crystal, symmetry, system, functional, result
UB2C, #166, -, r2SCAN, minimum boron–carbon bond distance d_min 1.50 Å; minimum uranium–carbon bond distance d_min 2.46 Å
CaPt3P, #99, -, r2SCAN, density of states at the Fermi energy 0.50 per eV per atom
C9H11Br2NO2, #2, -, r²SCAN+rVV10, electric field gradient Vzz at N -9.70 ×10²¹ V/m²; nitrogen electric field gradient (EFG) asymmetry parameter 0.03; modulus of the nitrogen nuclear quadrupole coupling e²Qq/h 4.79 MHz; highest nuclear quadrupole resonance frequency of nitrogen 3.63 MHz
Li3ReH8, #8, -, r2SCAN, hull distance 0.0 meV per atom; cohesive energy of the solid 2.92 eV per atom; ρ 3.61 g/cm³; formation energy per atom including spin-orbit coupling -0.328 eV per atom
LaPdIrO6, #163, -, r2SCAN, cell volume per atom 13.5 Å^3/atom
La3Zn, #123, -, r2SCAN, wavelength at the reflectance minimum 600 nm; dip reflectance 61 %
Y3CoGa3Si2, #189, -, r2SCAN, electric field gradient Vzz at Y -2.55 ×10²¹ V/m²; yttrium electric field gradient (EFG) asymmetry parameter 0.26; electric field gradient Vzz at Co 6.34 ×10²¹ V/m²; cobalt electric field gradient (EFG) asymmetry parameter 0.00; modulus of the cobalt nuclear quadrupole coupling e²Qq/h 64.4 MHz; highest nuclear quadrupole resonance frequency of cobalt 13.8 MHz
Ca2SnSe4, #62, -, r²SCAN+rVV10, DOS effective mass md* of the conduction band 2.0 m_e; effective density of states at the conduction band edge at 300 K 7e+19 cm⁻³; energy difference between the first and second conduction bands 0.00 eV; mh* 1.1 m_e; density of states effective mass of holes 1.4 m_e; NV (300 K) 4.3e+19 cm⁻³
SrCa2Cu9, R-3m, -, r2SCAN, C_abs/V of a small sphere in water (400–700 nm) 29 μm²/μm³; C_abs/V of a small sphere in water (700–1350 nm) 3.0 μm²/μm³
C4H2O4N2, #14, -, r²SCAN+rVV10, "calculated smallest direct band-gap energy Eg,dir 2.52 eV"
MgSn3, #194, -, r2SCAN, imaginary part of the interband dielectric function at 0.5 eV 188; imaginary part of the interband dielectric function at 0.75 eV 117; imaginary part of the interband dielectric function at 1 eV 80; imaginary part of the interband dielectric function at 1.25 eV 56; imaginary part of the interband dielectric function at 1.5 eV 38; imaginary part of the interband dielectric function at 2 eV 26
Ba2In7Ge, P-4m2, -, r2SCAN, Ba 5d partial density of states at the Fermi level per eV per Ba atom 0.19; In 5s partial density of states at the Fermi level per eV per In atom 0.039; In 5p partial density of states at the Fermi level per eV per In atom 0.20; Ge 4s partial density of states at the Fermi level per eV per Ge atom 0.10; Ge 4p partial density of states at the Fermi level per eV per Ge atom 0.35
A-site-ordered perovskite HoCu3Fe4O12, #204, -, r²SCAN+U, max. spin moment in a sphere (excl. 4f moments) 3.89 μB; stabilization energy of the best altermagnetic state over the best competing magnetic state -59 meV per magnetic atom
LaPdGa3Ge, #107, -, r2SCAN, density of states at the Fermi energy 0.35 per eV per atom
Ti3Al5, #123, -, r2SCAN, "volume dependence of the magnetic moment, ∂ln m/∂ln V 5.02; incompressibility K 116 GPa"
YScIn2, #225, -, r2SCAN, "ħω_p (intraband, unscreened) 3.25 eV; energy of the lowest plasmon mode 12.64 eV; plasmonic figure of merit −ε′/ε″ at 633 nm 0.06; solar-weighted absorptance of an optically thick sample 41 %; luminous transmittance T_lum for a 10 nm thin film 20 %; average imaginary part of the interband relative permittivity (800–2500 nm) 33"
Sn4SbSeS2, #10, recoil-free γ-ray resonance absorption by tin-119, r²SCAN+rVV10, average isomer shift relative to CaSnO3 or SnO2 3.34 mm/s
Rb2(HTe)(SeH), #6, -, r²SCAN+rVV10, m* of holes at 20° from the normal to (100) 1.4 m_e; hole effective mass along the b axis 1.4 m_e; hole mass 20° off the c-axis 1.5 m_e
HfNi4Ga, #216, -, r2SCAN, imaginary part of the interband dielectric function at 3 eV 17; imaginary part of the interband dielectric function at 5 eV 11
Cs4ReO5, #79, -, r²SCAN+rVV10, μ0M 0.051 T
Sc6SbAs2P3, #12, -, r2SCAN, formation energy per atom -1.54 eV per atom
Ba2In3Bi2, C2/m, -, r²SCAN+rVV10, reflectance at 450 nm 52 %; reflectance at 550 nm 48 %; reflectance at 633 nm 48 %; reflectance at 650 nm 49 %
Sr4HfN4, #2, -, r2SCAN, mean Bader charge on strontium atoms 1.42 e; mean Bader charge on hafnium atoms 2.12 e; mean Bader charge on nitrogen atoms -1.95 e
MgNi3Sn2, #191, -, r2SCAN, electric field gradient Vzz at Mg 0.34 ×10²¹ V/m²; magnesium electric field gradient (EFG) asymmetry parameter 0.00; modulus of the magnesium nuclear quadrupole coupling e²Qq/h 1.64 MHz; highest nuclear quadrupole resonance frequency of magnesium 0.492 MHz; electric field gradient Vzz at Ni 3.71 ×10²¹ V/m²; nickel electric field gradient (EFG) asymmetry parameter 0.24